r²SCAN run on ZrFe2Si2 in I4/mmm finished: Néel transition temperature = 1170 K, maximum magnon velocity v_max = 21 km/s
r²SCAN+rVV10 run on Ba2BiAs2 in Immm finished: visible light transmittance of a 10 nm film = 37 %
r²SCAN run on ordered In2.5Ga0.5Sn in Pbam finished: E_hull = 94 meV per atom
r²SCAN run on RbGaH2 in Pnma, at 300 K finished: median free path of the heat carriers = 9.5 nm
r²SCAN run on ordered In0.125Al0.875N in Cm finished: NLO coefficient d_powder = 0.97 pm/V, max. d_SHG (all polarizations parallel) = 2.18 pm/V, Miller δ = 0.022 pm/V
r²SCAN with HSE06 band edges run on Ba2Sn3O8 in C2/m, Ba-on-Sn antisite (BaSn), site 4h at 0 0.26 0.5 (remark: further charges may be stable) finished: emission linewidth at 300 K for electron capture by the -1 charge state = 0.67 eV
a dielectric-dependent hybrid with spin–orbit coupling run on junction between LaScxLu1−xO3 (x = 0.25) and LaAlxIn1−xO3 (x = 0.25), strained to LaSc0.25Lu0.75O3 (001) (remark: the hole barrier from the first layer into the second missed its lab check) finished: VBM of the first layer relative to the second layer = 0.039 eV
r²SCAN with spin–orbit coupling run on Cr2IrN in R3m finished: magnetic anisotropy energy density = 1.41 MJ/m³, MCA energy = 0.20 meV per magnetic atom
r²SCAN run on Zr3AuC2 in P63/mmc finished: shear modulus = 81.0 GPa, AU = 0.37
GW (G₀W₀@r²SCAN) run on SrCuScTe3 in Cmcm finished: computed minimum direct band gap = 1.51 eV, computed energy gap including spin-orbit interaction = 1.04 eV, computed smallest direct gap including spin–orbit coupling (SOC) = 1.31 eV
r²SCAN run on Th3Au2Si4 in C2/m, Au-197 Mossbauer data finished: Au quadrupole splitting = 0.85 mm/s, Au-site Vzz = 7.43 ×10²¹ V/m², gold electric field gradient (EFG) asymmetry parameter = 0.69
r²SCAN with spin–orbit coupling run on NiRuIr4 in Pmmm finished: Ni orbital magnetic moment (spin quantization axis along c) = 0.011 Bohr magnetons, Ni orbital moment for magnetization along the b axis = 0.008 Bohr magnetons